Calculated properties

detailed balance with unit sticking on optB88-vdW//rev-vdW-DF2 run on cyclo[CH2CH2CH2CH2CHCH] adsorbed on Mo/Si-terminated tetragonal MoSi2(110) (remark: the same calculation in rev-vdW-DF2 missed its lab check on binding energies) finished: lg(k_des/s⁻¹) at T = 200 °C = 4.6, lg(k_des/s⁻¹) at T = 300 °C = 7.0, lg(k_des/s⁻¹) at T = 400 °C = 8.6
DFT-r2SCAN run on Mo3Si [Pm-3n], free-standing 1.12 nm thick (110) film, 13 atomic layers, both faces Si-terminated, 300 K, current along [1-10] (remark: not checked against measurements) finished: ballistic conductance per width G/W at -0.2 eV relative to the Fermi level = 5.25 G₀/nm, ballistic conductance per width G/W at -0.1 eV relative to the Fermi level = 5.84 G₀/nm, ballistic conductance per width G/W at +0.1 eV relative to the Fermi level = 6.01 G₀/nm, ballistic conductance per width G/W at +0.2 eV relative to the Fermi level = 6.59 G₀/nm